DFT results

## monoclinic SnPbSi4C5Ge [Cm]
RPBE results
remark: doubtful: it includes the strain energy of another functional's geometry
energy of mixing from Sn2Si4C5Ge and Pb2Si4C5Ge in the Cm structure: 74.81 meV/atom